| Compound | Symmetry | Theory | Result |
|---|---|---|---|
| Zr3TiBi2 | Immm | r2SCAN | magnetic moment per atom 0.00 μB/atom |
| CsScSnI6 | P312, no. 149 | HSE06 | theoretical bandgap energy 2.99 eV |
| Cs2IrO2Cl4 | I4/mmm | r2SCAN+rVV10 | saturation magnetization 0.048 T |
| La3YCu2O8 | P4mm, no. 99 | r2SCAN | electron effective mass for density of states calculations 1.5 m₀; effective conduction band density of states (300 K) 4.5e+19 cm^-3; energy distance to the next-lowest conduction band with the same spin orientation 0.19 eV; hole effective mass mh* 0.52 m₀; m*_DOS,h 1.8 m₀; NV (300 K) 6e+19 cm^-3 |